Computed values

With r2SCAN + transition-state theory with r2SCAN vibrations, we obtain for substitutional Si on the Rh sublattice paired with a single Rh vacancy in RhSi [Pnma, orthorhombic] (remark: this method missed its lab check on diffusion in compounds; a lower path may exist) a log10 of the defect's own diffusion coefficient in cm²/s at 300 °C (along a) of -26.0. With RPBE//rev-vdW-DF2, we obtain for the elementary step *AlCl + *H → *Al + *HCl over Cu(111) (remark: only an estimate, as no saddle converged; the top lies below the separated reactants or products) an activation barrier from the separately adsorbed reactants of 2.02 eV.